Simulation summary

* Fr$_{2}$NaIrF$_{6}$ [Fm$\bar{3}$m]: r2SCAN distance to the next valence band 0.00 eV
* Rb₃Dy₂ErO₆ [C2/m, no. 12]: r2SCAN distance to the next valence band 0.00 eV
* Cs$_{2}$PbGeBr$_{6}$ [Fm$\bar{3}$m]: r2SCAN+rVV10 distance to the next valence band 2.02 eV
* Na$_{3}$IrH$_{6}$ [Pnma]: r2SCAN distance to the next valence band 0.00 eV